Relaxed structures from a DFT study of interstitial O near the interface of Si2N2O on Si(001)

They can include metastable forms and reference structures, such as a clean host or a free molecule. Learned potentials proposed many of the starting structures, and made any amorphous part.

A periodic cell (H8N50O26Si161), relaxed in r2SCAN:
245
Lattice="11.5491 0 0 0 11.5491 0 -0.0578 0.2343 28.0609" pbc="T T T"
N 8.131 11.449 0.025
O 7.371 7.528 0.071
N 11.35 11.489 0.269
N 3.459 3.315 0.352
Si 9.487 3.879 0.656
Si 6.466 11.404 0.712
Si 1.395 0.259 0.934
Si 5.077 3.672 0.869
Si 5.917 7.593 0.872
Si 1.362 7.747 0.912
Si 10.472 7.759 1.018
Si 2.032 4.015 1.12
Si 9.675 11.521 1.051
Si 5.791 1.784 2.078
Si 9.623 5.809 2.079
Si 5.933 9.582 2.14
Si 1.925 9.76 2.077
Si 9.535 2.014 2.189
Si 5.608 5.661 2.166
Si 9.736 9.584 2.323
Si 1.65 2.066 2.398
Si 1.924 5.958 2.363
Si 7.65 5.773 3.449
Si 3.896 9.704 3.425
Si 3.794 1.901 3.47
Si 7.626 1.964 3.546
Si 11.476 5.748 3.599
Si 7.761 9.571 3.607
Si 0.099 9.715 3.638
Si 11.342 2.02 3.728
Si 3.84 5.897 3.671
Si 3.833 3.857 4.861
Si 7.674 3.896 4.887
Si 7.67 7.656 4.933
Si 11.535 7.732 4.929
Si 3.869 7.844 4.936
Si 3.825 11.579 4.882
Si 7.694 11.566 4.899
Si 11.506 0.058 5.011
Si 11.474 3.919 5.045
Si 5.744 3.91 6.242
Si 1.923 0.058 6.293
Si 1.928 3.872 6.266
Si 9.541 3.913 6.334
Si 9.601 7.725 6.303
Si 1.923 7.752 6.284
Si 5.766 7.766 6.321
Si 5.756 11.6 6.251
Si 9.572 11.58 6.33
Si 5.762 1.993 7.612
Si 1.937 5.798 7.619
Si 5.736 5.808 7.647
Si 1.925 1.98 7.653
Si 9.582 1.977 7.667
Si 9.586 5.816 7.692
Si 1.9 9.682 7.651
Si 5.763 9.709 7.659
Si 9.573 9.66 7.681
Si -0.018 1.989 8.997
Si 3.849 2.011 8.997
Si 7.659 1.996 9.015
Si 0.009 5.783 8.986
Si 3.822 5.797 9.019
Si 7.652 5.817 9.032
Si -0.02 9.68 9.016
Si 3.831 9.705 9.018
Si 7.657 9.712 9.053
Si 0.006 7.712 10.318
Si 3.827 7.743 10.328
Si 3.84 0.117 10.369
Si 7.663 0.11 10.409
Si -0.004 3.887 10.402
Si 3.819 3.891 10.424
Si 7.667 3.891 10.418
Si 7.646 7.755 10.356
Si -0.015 11.633 10.363
Si 9.616 7.725 11.634
Si 9.617 0.105 11.729
Si 1.915 0.162 11.724
Si 5.723 7.719 11.706
Si 1.919 7.756 11.691
Si 5.732 0.125 11.776
Si 1.895 3.894 11.819
Si 5.74 3.877 11.793
Si 9.617 3.89 11.77
Si 9.629 9.653 12.946
Si 1.908 9.741 12.954
Si 5.7 9.671 12.984
Si 5.755 5.812 13.116
Si 1.925 5.872 13.115
Si 9.58 5.861 13.061
Si 9.662 1.981 13.184
Si 1.892 1.997 13.265
Si 5.727 2.013 13.257
Si 7.672 9.541 14.204
Si 3.779 9.703 14.336
Si 0.002 9.835 14.28
Si 11.498 6.004 14.392
Si 7.739 1.947 14.533
Si 3.858 5.807 14.505
Si 7.684 5.779 14.475
Si 3.796 1.998 14.707
Si -0.027 2.05 14.699
Si 7.664 11.372 15.584
Si 3.789 7.809 15.714
Si 7.607 7.752 15.738
Si -0.012 8.012 15.671
Si 7.829 3.897 15.917
Si 0.003 4.208 15.857
Si 3.813 11.456 15.899
Si 11.446 11.505 15.944
Si 3.809 4.019 16.087
Si 9.566 8.231 16.913
Si 5.856 10.705 16.896
Si 1.872 7.887 17.078
Si 5.657 8.189 17.064
Si 5.896 3.686 17.229
Si 1.849 11.125 17.243
Si 9.366 11.138 17.159
Si 9.747 4.439 17.342
Si 1.802 4.673 17.329
O 9.258 1.028 17.989
N 1.687 6.334 18.036
N 1.958 9.468 17.964
N 9.1 9.609 18.041
N 6.08 2.213 18.267
H 10.093 3.364 18.297
O 5.321 7.285 18.436
O 1.499 3.529 18.486
Si 9.778 6.611 18.49
N 1.946 0.679 18.591
N 6.302 4.711 18.627
Si 6.152 0.515 18.726
N 8.264 7.183 19.106
Si 1.735 2.224 19.405
Si 5.502 5.996 19.428
Si 8.839 1.48 19.479
Si 6.637 3.283 19.511
Si 8.297 8.882 19.468
N 4.852 11.226 19.597
Si 3.319 0.367 19.713
Si 1.112 6.597 19.69
N 11.023 7.102 19.674
Si 1.671 9.493 19.662
N 7.487 0.508 19.885
H 7.911 6.707 19.931
O 6.812 9.418 19.906
O 0.077 9.722 19.905
N 3.379 2.076 19.955
N 8.239 3.04 19.968
N 4.106 5.161 20.01
N 2.1 7.954 20.348
O 10.117 1.172 20.421
N 2.508 10.662 20.614
Si 4.113 3.433 20.669
Si 10.862 8.516 20.688
Si 5.514 10.03 20.742
N 1.329 5.339 20.774
O 6.284 6.483 20.833
N 0.809 2.495 20.913
O 5.707 3.144 20.854
N 9.237 8.866 20.928
Si 2.985 5.49 21.248
N 4.733 8.595 21.405
Si 7.473 0.388 21.606
Si 10.852 2.059 21.566
Si 8.443 3.299 21.683
O 10.059 3.496 21.766
Si 1.319 3.916 21.762
Si 3.087 8.156 21.811
N 3.037 3.891 21.874
N 6.002 11.173 21.984
H 7.731 4.494 22.116
Si 5.909 7.468 22.099
O 0.045 8.486 22.15
Si 2.425 10.805 22.291
N 8.679 11.033 22.37
N 8.019 1.823 22.506
N 3.034 6.605 22.52
Si 8.669 9.352 22.464
O 3.586 0.264 22.693
N 7.134 8.562 22.698
O 1.064 11.37 22.905
N 2.693 9.302 23.012
Si 5.107 0.368 23.211
N 10.754 1.399 23.164
Si 9.121 0.777 23.441
N 5.135 2.074 23.404
N 0.768 4.285 23.402
H 6.004 2.588 23.461
N 5.37 6.387 23.456
H 6.684 9.017 23.494
Si 11.173 8.273 23.7
O 7.913 6.238 23.784
N 10.621 6.688 23.769
Si 0.755 1.052 23.924
N 9.705 9.175 23.903
N 2.129 2.12 23.996
Si 3.76 5.982 23.989
Si 3.818 2.608 24.32
Si 11.318 5.255 24.315
N 3.447 4.322 24.443
Si 6.538 5.955 24.578
Si 9.243 6.261 24.65
Si 1.826 3.7 24.656
Si 2.307 9.443 24.669
N 0.923 8.365 24.849
N 5.387 11.375 24.802
N 9.809 4.683 24.87
H 2.026 10.825 24.957
N 8.556 11.625 24.954
O 6.607 4.427 25.136
H 5.275 10.411 25.089
Si 9.131 10.037 25.269
N 3.205 6.823 25.392
O 0.422 0.601 25.464
O 9.865 2.342 25.531
N 0.683 5.599 25.789
O 6.417 7.01 25.82
Si 1.51 7.063 25.84
O 3.527 9.309 25.796
N 4.086 2.056 25.982
O 7.869 9.273 25.994
Si 5.377 0.951 26.098
O 8.976 6.95 26.101
N 6.841 1.915 26.234
N 1.595 3.265 26.327
Si 9.683 3.797 26.268
O 10.343 10.281 26.338
Si 8.2 0.891 26.497
Si 6.846 3.612 26.553
Si 7.646 7.773 26.555
N 9.79 1.508 26.732
Si 3.564 7.93 26.671
Si 10.981 11.766 26.657
Si 2.882 2.423 27.14
Si 0.778 4.483 27.203
N 8.329 3.98 27.296
N 1.984 7.685 27.387
O 5.714 4.215 27.498
O 5.401 11.596 27.467
N 10.73 4.127 27.567
H 9.998 8.166 27.681
O 2.336 0.998 27.772
O 4.714 7.962 27.766

A periodic cell (H8N50O26Si161, charge -2), relaxed in r2SCAN:
245
Lattice="11.5491 0 0 0 11.5491 0 -0.0578 0.2343 28.0609" pbc="T T T"
O 7.368 7.429 0.074
N 11.411 0.132 0.197
Si 9.569 3.89 0.656
Si 6.618 11.435 0.75
N 3.908 3.026 0.885
Si 5.915 7.59 0.854
Si 1.37 7.655 0.883
Si 9.769 0.041 1.019
Si 1.462 0.189 0.954
Si 10.501 7.74 0.996
Si 5.482 3.625 1.14
Si 2.317 3.703 1.193
Si 9.663 5.802 2.073
Si 6.003 9.576 2.117
Si 1.948 9.662 2.059
Si 9.653 2.033 2.229
Si 5.716 5.698 2.244
Si 1.927 5.787 2.224
Si 6.05 1.69 2.27
Si 9.803 9.606 2.264
Si 1.796 1.879 2.541
Si 3.948 9.657 3.395
Si 3.958 1.78 3.549
Si 7.739 5.783 3.491
Si 11.53 5.675 3.558
Si 3.835 5.796 3.618
Si 7.842 9.55 3.581
Si 0.14 9.652 3.63
Si 7.843 1.888 3.691
Si 11.434 1.94 3.77
Si 3.894 3.786 4.872
Si 7.751 3.882 4.921
Si 0.042 7.662 4.908
Si 7.75 7.652 4.949
Si 3.891 7.768 4.885
Si 3.913 11.476 4.94
Si -0.011 3.87 5.043
Si 0.019 11.528 5.038
Si 7.803 11.48 4.973
Si 5.803 3.876 6.248
Si 1.983 3.838 6.272
Si 1.97 7.715 6.272
Si 5.8 7.72 6.284
Si 9.675 7.689 6.31
Si 5.839 11.53 6.287
Si 1.985 11.553 6.314
Si 9.615 3.887 6.352
Si 9.662 11.507 6.389
Si 5.801 1.949 7.606
Si 1.975 5.771 7.616
Si 5.778 5.78 7.634
Si 1.958 1.943 7.653
Si 9.633 1.942 7.67
Si 9.639 5.79 7.699
Si 1.941 9.631 7.657
Si 5.802 9.636 7.661
Si 9.639 9.593 7.711
Si 0.021 1.969 9.008
Si 3.886 1.988 8.988
Si 7.697 1.973 9.005
Si 0.05 5.771 8.999
Si 3.859 5.777 9.014
Si 7.69 5.791 9.021
Si 0.031 9.646 9.042
Si 3.87 9.67 9.018
Si 7.7 9.659 9.045
Si 0.03 7.69 10.349
Si 3.848 7.718 10.335
Si 3.856 0.09 10.352
Si 0.018 3.872 10.41
Si 3.837 3.869 10.415
Si 7.686 3.87 10.409
Si 7.672 7.721 10.357
Si 0.008 11.613 10.372
Si 7.681 11.627 10.378
Si 9.626 7.715 11.647
Si 5.756 0.127 11.734
Si 9.619 0.1 11.709
Si 1.938 0.162 11.714
Si 1.942 7.746 11.705
Si 5.747 7.706 11.697
Si 1.917 3.889 11.809
Si 5.756 3.869 11.774
Si 9.626 3.882 11.759
Si 1.906 9.747 12.945
Si 5.707 9.682 12.943
Si 9.607 9.66 12.936
Si 5.76 5.804 13.101
Si 9.572 5.848 13.063
Si 1.93 5.859 13.115
Si 5.727 2.002 13.227
Si 9.647 1.978 13.169
Si 1.894 1.996 13.255
Si 7.647 9.565 14.205
Si 3.796 9.729 14.299
Si -0.019 9.861 14.254
Si 11.493 6.008 14.381
Si 7.719 1.956 14.533
Si 3.865 5.824 14.496
Si 7.671 5.781 14.483
Si 3.803 2.007 14.692
Si 11.506 2.06 14.682
Si 11.481 8.034 15.629
Si 7.627 11.394 15.597
Si 3.784 7.847 15.673
Si 7.549 7.768 15.72
Si -0.021 4.2 15.832
Si 7.801 3.897 15.926
Si 3.803 11.467 15.875
Si 11.404 11.525 15.925
Si 3.815 4.029 16.053
Si 9.504 8.283 16.866
Si 5.821 10.703 16.905
Si 1.843 7.96 16.977
Si 5.612 8.196 17.066
Si 5.867 3.669 17.238
Si 1.81 4.713 17.223
Si 1.819 11.138 17.177
Si 9.33 11.156 17.163
Si 9.719 4.459 17.315
N 1.693 6.401 17.91
O 9.228 1.039 18.024
N 1.874 9.507 17.954
N 9.049 9.633 18.058
N 6.017 2.199 18.31
H 10.036 3.432 18.338
O 1.548 3.582 18.424
Si 9.703 6.648 18.404
O 5.245 7.26 18.429
N 1.941 0.694 18.529
Si 6.106 0.498 18.744
N 6.231 4.688 18.672
N 8.204 7.198 19.086
Si 1.687 2.231 19.284
Si 5.441 5.992 19.433
Si 8.771 1.452 19.508
Si 1.077 6.742 19.485
N 10.985 7.191 19.527
Si 8.248 8.894 19.478
Si 6.554 3.262 19.556
N 4.809 11.251 19.646
Si 3.271 0.385 19.703
Si 1.615 9.551 19.656
N 7.433 0.476 19.915
H 7.877 6.702 19.909
N 3.282 2.09 19.977
N 8.156 3.008 20.013
N 4.029 5.15 20.046
O 6.765 9.42 19.975
O 0.047 9.743 20.05
N 2.089 7.994 20.283
O 10.009 1.089 20.494
N 1.246 5.461 20.532
Si 4.016 3.449 20.649
N 2.44 10.724 20.613
N 0.614 2.54 20.681
Si 10.811 8.464 20.695
O 6.202 6.505 20.83
Si 5.474 10.072 20.801
O 5.595 3.14 20.902
N 9.192 8.829 20.936
Si 2.835 5.564 21.176
Si 0.893 4.076 21.362
N 4.68 8.64 21.454
Si 7.457 0.353 21.64
Si 10.787 2.006 21.574
Si 8.389 3.268 21.716
O 10.016 3.472 21.729
N 2.752 3.914 21.765
Si 3.02 8.194 21.782
Si 5.879 7.504 22.1
O 11.492 8.16 22.14
N 5.973 11.206 22.057
H 7.682 4.46 22.162
Si 2.362 10.859 22.297
N 8.683 10.991 22.378
N 8.002 1.787 22.539
N 2.979 6.614 22.483
Si 8.672 9.303 22.494
O 3.583 0.224 22.73
N 7.127 8.537 22.727
O 1.067 11.578 22.886
N 0.65 4.287 23.039
N 2.507 9.312 22.957
N 10.715 1.455 23.239
Si 5.07 0.403 23.3
Si 2.197 3.731 23.394
Si 9.103 0.725 23.458
N 5.365 6.456 23.451
N 5.069 2.106 23.59
H 5.936 2.627 23.57
H 6.763 8.841 23.631
Si 11.086 7.953 23.712
O 7.903 6.136 23.808
N 10.575 6.365 23.888
N 9.729 9.06 23.901
Si 0.768 1.199 24.002
N 2.221 2.192 24.034
Si 3.778 6.065 23.963
N 3.488 4.375 24.279
Si 11.286 4.809 24.415
Si 3.826 2.683 24.633
Si 6.517 6.01 24.604
Si 2.131 9.348 24.63
Si 9.199 5.928 24.731
N 0.875 8.158 24.8
N 9.663 4.315 24.906
H 1.679 10.663 24.939
N 5.309 11.396 24.894
N 8.525 11.538 24.938
H 5.091 10.454 25.193
O 6.513 4.521 25.269
Si 9.239 10.001 25.276
O 0.126 3.225 25.45
N 3.242 6.796 25.396
O 0.652 0.682 25.528
N 0.738 5.486 25.718
O 6.427 7.168 25.75
O 3.412 9.303 25.716
Si 1.518 6.933 25.832
O 8.109 9.191 26.13
Si 5.461 0.999 26.153
N 6.911 1.951 26.154
N 4.173 2.157 26.206
O 8.919 6.681 26.163
O 10.475 10.44 26.246
Si 9.907 3.372 26.335
Si 8.288 0.946 26.428
N 9.826 1.654 26.396
Si 11.025 0.417 26.585
Si 6.963 3.634 26.611
Si 7.725 7.694 26.582
Si 3.54 7.955 26.646
Si 0.683 4.12 26.728
N 8.475 3.829 27.319
N 1.98 7.642 27.35
N 1.994 3.582 27.535
O 5.502 11.688 27.539
Si 3.198 2.381 27.583
H 10.025 8.12 27.648
N 10.86 4.051 27.671
O 5.895 4.176 27.672
O 4.708 8.012 27.735
O 2.54 0.901 27.893
N 8.189 11.771 28.041

A periodic cell (H8N50O26Si161), relaxed in HSE06:
245
Lattice="11.5491 0 0 0 11.5491 0 -0.0578 0.2343 28.0609" pbc="T T T"
O 7.352 7.461 0.072
N 11.401 0.14 0.2
Si 9.571 3.903 0.655
Si 6.615 11.46 0.747
Si 5.902 7.61 0.845
N 3.898 3.038 0.918
Si 1.363 7.671 0.885
Si 9.763 0.062 1.008
Si 1.445 0.209 0.956
Si 10.486 7.758 1.017
Si 5.471 3.641 1.157
Si 2.306 3.719 1.204
Si 9.653 5.814 2.089
Si 5.994 9.597 2.118
Si 1.933 9.681 2.069
Si 9.644 2.048 2.234
Si 1.919 5.808 2.24
Si 6.046 1.707 2.284
Si 5.705 5.724 2.251
Si 9.797 9.634 2.273
Si 1.782 1.894 2.549
Si 3.935 9.681 3.404
Si 3.949 1.796 3.541
Si 7.727 5.8 3.506
Si 11.52 5.691 3.573
Si 3.827 5.821 3.627
Si 7.83 9.568 3.589
Si 0.129 9.675 3.639
Si 7.838 1.906 3.702
Si 11.419 1.963 3.782
Si 3.886 3.803 4.862
Si 7.741 3.899 4.928
Si 0.029 7.683 4.911
Si 3.879 7.792 4.89
Si 3.901 11.5 4.944
Si 7.74 7.672 4.955
Si 0.008 11.549 5.045
Si 7.795 11.497 4.979
Si 11.527 3.89 5.055
Si 5.789 3.892 6.248
Si 1.979 3.849 6.268
Si 1.957 7.732 6.276
Si 5.788 7.738 6.289
Si 9.663 7.704 6.319
Si 5.827 11.545 6.29
Si 1.974 11.568 6.317
Si 9.602 3.905 6.36
Si 9.652 11.52 6.397
Si 5.791 1.969 7.609
Si 1.971 5.781 7.615
Si 5.767 5.795 7.64
Si 1.952 1.959 7.655
Si 9.62 1.958 7.675
Si 9.629 5.804 7.711
Si 1.93 9.648 7.667
Si 9.633 9.612 7.728
Si 5.795 9.658 7.672
Si 0.011 1.978 9.004
Si 3.873 2.002 8.991
Si 7.685 1.987 9.007
Si 0.048 5.774 8.997
Si 3.851 5.792 9.015
Si 7.678 5.805 9.028
Si 3.859 9.685 9.025
Si 0.025 9.653 9.053
Si 7.689 9.676 9.058
Si 0.029 7.691 10.345
Si 3.842 7.731 10.335
Si 3.85 0.11 10.358
Si 7.673 0.099 10.386
Si 0.011 3.877 10.408
Si 3.831 3.885 10.416
Si 7.678 3.881 10.41
Si 7.664 7.734 10.361
Si -0.001 11.625 10.37
Si 9.623 7.717 11.641
Si 9.614 0.105 11.716
Si 1.927 0.164 11.719
Si 5.739 7.719 11.7
Si 1.937 7.751 11.705
Si 5.743 0.135 11.75
Si 1.907 3.895 11.818
Si 5.747 3.879 11.784
Si 9.619 3.888 11.764
Si 1.903 9.747 12.947
Si 9.609 9.66 12.933
Si 5.703 9.688 12.95
Si 5.755 5.818 13.103
Si 1.921 5.87 13.12
Si 9.564 5.856 13.061
Si 5.725 2.014 13.242
Si 9.645 1.982 13.175
Si 1.889 1.998 13.258
Si 7.649 9.563 14.194
Si 3.79 9.728 14.298
Si -0.022 9.867 14.252
Si 11.479 6.021 14.38
Si 7.721 1.954 14.533
Si 3.86 5.826 14.49
Si 7.665 5.785 14.477
Si 3.793 2.002 14.69
Si 11.505 2.06 14.678
Si 11.478 8.05 15.636
Si 7.629 11.382 15.594
Si 3.778 7.848 15.675
Si 7.549 7.775 15.716
Si 11.513 4.218 15.832
Si 7.789 3.902 15.923
Si 3.799 11.456 15.878
Si 11.405 11.525 15.928
Si 3.813 4.032 16.05
Si 9.494 8.29 16.875
Si 5.822 10.7 16.913
Si 1.838 7.958 16.989
Si 5.613 8.188 17.066
Si 1.797 4.705 17.237
Si 1.82 11.131 17.195
Si 9.326 11.16 17.171
Si 5.862 3.673 17.259
Si 9.703 4.462 17.318
N 1.688 6.393 17.902
O 9.219 1.037 18.024
N 1.874 9.5 17.953
N 9.052 9.634 18.048
N 6.014 2.202 18.304
H 10.017 3.425 18.326
O 1.536 3.556 18.404
Si 9.7 6.654 18.407
O 5.252 7.248 18.414
N 1.949 0.687 18.532
N 6.223 4.685 18.675
Si 6.104 0.502 18.756
N 8.204 7.208 19.078
Si 1.686 2.224 19.296
Si 5.433 5.99 19.44
Si 8.767 1.455 19.512
Si 1.076 6.736 19.489
N 10.983 7.185 19.518
Si 8.25 8.901 19.481
Si 6.55 3.258 19.564
N 4.811 11.251 19.644
Si 3.273 0.382 19.712
Si 1.619 9.543 19.662
N 7.426 0.486 19.917
H 7.856 6.714 19.892
N 3.281 2.089 19.975
N 8.157 3.013 20.005
N 4.023 5.146 20.046
O 6.767 9.435 19.959
O 0.051 9.73 20.041
N 2.09 7.984 20.277
O 10.008 1.092 20.486
N 1.246 5.45 20.525
N 2.447 10.714 20.615
N 0.614 2.537 20.679
Si 4.009 3.45 20.652
Si 10.811 8.46 20.693
O 6.196 6.51 20.824
Si 5.483 10.078 20.81
O 5.587 3.139 20.899
N 9.195 8.839 20.929
Si 2.83 5.564 21.178
Si 0.889 4.071 21.369
N 4.683 8.644 21.449
Si 7.457 0.362 21.645
Si 10.786 2.003 21.571
Si 8.4 3.272 21.711
O 10.027 3.473 21.712
N 2.745 3.914 21.767
Si 3.026 8.197 21.779
Si 5.876 7.506 22.102
O 11.479 8.151 22.138
N 5.973 11.217 22.062
H 7.697 4.465 22.157
Si 2.366 10.859 22.302
N 8.68 10.997 22.378
N 8.013 1.792 22.53
N 2.988 6.617 22.477
Si 8.671 9.31 22.49
O 3.587 0.223 22.729
N 7.125 8.544 22.712
O 1.076 11.591 22.879
N 0.645 4.294 23.044
N 2.507 9.31 22.954
N 10.719 1.455 23.232
Si 5.067 0.409 23.313
Si 2.191 3.741 23.402
Si 9.108 0.731 23.454
N 5.363 6.466 23.457
N 5.068 2.11 23.611
H 5.929 2.635 23.577
H 6.751 8.868 23.603
Si 11.077 7.96 23.713
O 7.899 6.139 23.82
N 10.569 6.375 23.904
N 9.725 9.072 23.898
Si 0.77 1.202 23.999
N 2.216 2.204 24.045
Si 3.776 6.073 23.965
N 3.485 4.384 24.279
Si 11.281 4.822 24.422
Si 3.819 2.693 24.643
Si 6.514 6.026 24.617
Si 2.124 9.349 24.628
Si 9.193 5.939 24.747
N 0.866 8.166 24.798
N 9.667 4.33 24.923
H 1.67 10.668 24.92
N 5.301 11.408 24.909
N 8.532 11.558 24.938
H 5.056 10.477 25.217
O 6.512 4.547 25.3
Si 9.235 10.015 25.272
N 3.23 6.812 25.394
O 0.639 0.678 25.521
O 0.115 3.23 25.474
N 0.742 5.488 25.716
O 3.394 9.313 25.724
Si 1.509 6.943 25.828
O 6.419 7.191 25.751
O 8.108 9.207 26.126
Si 5.457 1.023 26.156
N 6.91 1.967 26.164
N 4.166 2.179 26.221
O 8.905 6.698 26.173
Si 9.919 3.382 26.344
O 10.462 10.449 26.254
Si 8.287 0.962 26.429
N 9.825 1.665 26.414
Si 11.016 0.422 26.581
Si 6.968 3.647 26.626
Si 7.715 7.716 26.578
Si 3.522 7.965 26.648
Si 0.683 4.133 26.735
N 8.482 3.838 27.332
N 1.963 7.648 27.354
O 5.496 11.721 27.55
Si 3.194 2.401 27.6
N 1.996 3.609 27.554
N 10.866 4.067 27.686
O 5.907 4.173 27.702
O 4.68 8.016 27.748
H 10.014 8.121 27.669
O 2.53 0.927 27.915
N 8.183 0.241 28.049

A periodic cell (H8N50O26Si161), relaxed in HSE06:
245
Lattice="11.5491 0 0 0 11.5491 0 -0.0578 0.2343 28.0609" pbc="T T T"
O 7.309 7.5 0.065
N 11.341 0.244 0.163
Si 9.546 3.945 0.686
Si 6.573 11.52 0.714
Si 1.395 0.329 0.897
N 3.884 3.04 0.913
Si 5.871 7.622 0.869
Si 1.359 7.735 0.897
Si 9.718 0.109 0.984
Si 10.48 7.8 1.011
Si 5.439 3.669 1.192
Si 2.344 3.816 1.257
Si 1.914 9.779 2.025
Si 9.663 5.861 2.103
Si 5.97 9.643 2.093
Si 9.617 2.076 2.241
Si 6.027 1.734 2.293
Si 5.701 5.75 2.287
Si 1.941 5.892 2.285
Si 9.774 9.679 2.252
Si 1.767 1.96 2.537
Si 3.914 9.737 3.385
Si 3.929 1.833 3.544
Si 7.731 5.823 3.519
Si 11.529 5.736 3.589
Si 7.808 9.603 3.57
Si 0.117 9.731 3.612
Si 7.817 1.937 3.712
Si 3.836 5.877 3.673
Si 11.409 2.005 3.777
Si 3.878 3.836 4.873
Si 7.737 3.925 4.942
Si 0.024 7.739 4.903
Si 7.736 7.71 4.949
Si 3.878 7.857 4.9
Si 3.891 11.536 4.944
Si 7.787 11.521 4.977
Si -0.003 11.586 5.038
Si 11.519 3.924 5.06
Si 1.971 3.87 6.275
Si 5.783 3.916 6.258
Si 9.659 7.74 6.314
Si 1.951 7.768 6.274
Si 5.789 7.776 6.292
Si 1.964 11.594 6.315
Si 5.82 11.57 6.289
Si 9.598 3.927 6.37
Si 9.644 11.543 6.395
Si 5.79 1.989 7.615
Si 1.967 5.808 7.611
Si 5.762 5.824 7.639
Si 1.949 1.978 7.659
Si 9.617 1.975 7.681
Si 9.626 5.833 7.708
Si 9.631 9.637 7.732
Si 1.925 9.675 7.669
Si 5.797 9.686 7.68
Si 0.01 1.988 9.008
Si 3.872 2.012 8.996
Si 7.683 1.996 9.014
Si 0.046 5.79 8.994
Si 3.846 5.807 9.014
Si 7.675 5.823 9.028
Si 3.857 9.7 9.027
Si 0.024 9.669 9.055
Si 7.689 9.693 9.066
Si 0.032 7.702 10.343
Si 3.841 7.742 10.335
Si 3.852 0.118 10.366
Si 7.675 0.108 10.399
Si 0.013 3.889 10.404
Si 3.831 3.896 10.415
Si 7.678 3.893 10.41
Si 7.663 7.746 10.366
Si 0.003 11.634 10.374
Si 9.627 7.718 11.638
Si 9.621 0.104 11.721
Si 1.929 0.164 11.726
Si 5.735 7.72 11.704
Si 1.938 7.752 11.705
Si 5.743 0.13 11.764
Si 1.908 3.896 11.817
Si 5.748 3.88 11.785
Si 9.622 3.89 11.761
Si 9.62 9.655 12.934
Si 1.908 9.742 12.951
Si 5.701 9.679 12.968
Si 5.754 5.815 13.106
Si 1.925 5.868 13.119
Si 9.573 5.855 13.056
Si 5.726 2.012 13.246
Si 9.655 1.98 13.172
Si 1.892 1.997 13.261
Si 7.663 9.547 14.193
Si 3.783 9.708 14.317
Si -0.013 9.844 14.261
Si 11.485 6.004 14.38
Si 7.731 1.945 14.524
Si 3.859 5.81 14.495
Si 7.674 5.778 14.467
Si 3.792 1.993 14.696
Si 11.509 2.049 14.682
Si 11.495 8.021 15.644
Si 7.641 11.37 15.582
Si 3.775 7.819 15.694
Si 7.577 7.759 15.718
Si -0.027 4.204 15.836
Si 7.803 3.894 15.904
Si 3.794 11.446 15.887
Si 11.412 11.505 15.928
Si 3.802 4.018 16.06
Si 9.521 8.25 16.898
Si 5.83 10.688 16.89
Si 1.836 7.902 17.023
Si 5.635 8.177 17.052
Si 5.873 3.668 17.223
Si 1.815 11.109 17.213
Si 9.333 11.13 17.163
Si 9.711 4.442 17.317
Si 1.785 4.67 17.276
N 1.883 9.464 17.943
O 9.228 1.007 18.008
N 1.665 6.346 17.952
N 9.063 9.607 18.047
N 6.032 2.191 18.255
H 10.031 3.38 18.293
O 1.5 3.504 18.414
Si 9.727 6.618 18.448
O 5.307 7.257 18.412
N 1.919 0.653 18.561
N 6.273 4.681 18.625
Si 6.108 0.495 18.723
N 8.223 7.184 19.09
Si 1.696 2.201 19.343
Si 5.478 5.975 19.415
Si 8.783 1.447 19.491
Si 6.578 3.248 19.51
Si 8.26 8.877 19.478
Si 1.084 6.634 19.581
N 10.988 7.111 19.6
Si 1.619 9.492 19.646
N 4.819 11.215 19.603
Si 3.28 0.35 19.694
N 7.425 0.486 19.889
N 3.321 2.054 19.938
H 7.874 6.701 19.911
N 8.181 3.007 19.958
N 4.083 5.139 19.987
O 6.782 9.416 19.951
O 0.044 9.699 19.989
N 2.07 7.948 20.293
O 10.041 1.129 20.454
Si 4.049 3.419 20.645
N 1.31 5.355 20.609
N 2.481 10.645 20.588
Si 10.815 8.454 20.698
N 0.708 2.503 20.802
O 5.638 3.109 20.846
O 6.235 6.472 20.826
Si 5.471 10.034 20.769
N 9.194 8.827 20.939
Si 2.931 5.49 21.181
N 4.69 8.588 21.411
Si 7.412 0.363 21.609
Si 10.793 2.051 21.556
Si 1.207 3.962 21.562
Si 8.375 3.264 21.668
O 9.985 3.47 21.746
N 2.921 3.89 21.802
Si 3.034 8.141 21.766
N 5.941 11.181 22.029
H 7.654 4.452 22.103
Si 5.852 7.445 22.098
O 11.492 8.271 22.168
Si 2.378 10.776 22.264
N 8.625 10.996 22.35
N 7.972 1.79 22.495
N 2.97 6.585 22.466
Si 8.624 9.314 22.478
O 3.545 0.198 22.712
N 7.106 8.484 22.735
O 1 11.374 22.809
N 2.588 9.258 22.964
N 0.621 4.333 23.144
N 10.709 1.411 23.186
Si 5.037 0.389 23.263
Si 9.077 0.737 23.4
N 5.044 2.101 23.491
H 5.919 2.604 23.524
N 5.281 6.365 23.454
H 6.711 8.844 23.602
Si 11.048 8.144 23.725
Si 0.735 1.008 23.884
N 2.142 2.047 23.928
O 7.833 6.064 23.856
N 10.439 6.571 23.868
N 9.673 9.18 23.916
Si 3.653 5.983 23.959
Si 1.661 3.62 24.265
Si 11.219 5.137 24.285
Si 3.744 2.644 24.442
N 3.234 4.32 24.42
Si 6.426 6.001 24.624
Si 2.212 9.389 24.622
Si 9.129 6.01 24.777
N 0.831 8.32 24.826
H 1.934 10.773 24.872
N 5.276 11.451 24.885
N 8.475 11.628 24.911
N 9.78 4.427 24.957
H 5.071 10.515 25.21
O 6.422 4.541 25.323
Si 9.132 10.084 25.283
O 0.509 0.571 25.424
N 3.144 6.831 25.364
O 0.62 3.247 25.518
N 0.611 5.632 25.7
O 6.347 7.19 25.739
Si 1.449 7.058 25.824
O 3.442 9.302 25.76
Si 5.374 1.08 26.129
N 4.084 2.233 26.112
O 7.977 9.254 26.082
N 6.844 2.02 26.168
O 8.842 6.765 26.185
N 9.783 1.778 26.33
O 10.297 10.512 26.339
Si 8.239 1.035 26.385
Si 9.753 3.483 26.386
Si 10.935 0.478 26.548
Si 7.621 7.764 26.564
Si 6.868 3.68 26.653
Si 3.51 7.932 26.65
Si 0.669 4.298 26.778
N 8.394 3.93 27.354
N 1.934 7.684 27.36
O 5.427 0.244 27.538
Si 3.145 2.559 27.516
N 2.025 3.886 27.605
N 10.812 4.08 27.634
O 5.845 4.241 27.735
H 10.01 8.132 27.659
O 2.395 1.115 27.811
O 4.641 7.945 27.776
N 8.147 0.326 28.014
